Simulation summary

B2NP in C2/m, at a pressure of 0.5 GPa
functional: PBE+D3(BJ)
volume: 11.8 Å³ per atom

NbTiO4 in I-4m2
functional: CHGNet 0.3.0 (machine-learned potential)
volume: 12.6 Å³ per atom